Computed values

vdW-DF-C09 predicts that monoclinic Al3 N2 P2 Y1 (#8) has a mh* (harmonic average over directions) of 0.513 mₑ and an energy of mixing ΔE_mix (reference states: YAl3N4 and YAl3P4, both in space group Cm) of 40.99 meV per atom.
PET-MAD-S 1.6 (machine-learned potential) predicts that the (001) surface of PbWS4 (I41/a) (15.5 Å film) has a surface energy of 0.1 J/m^2.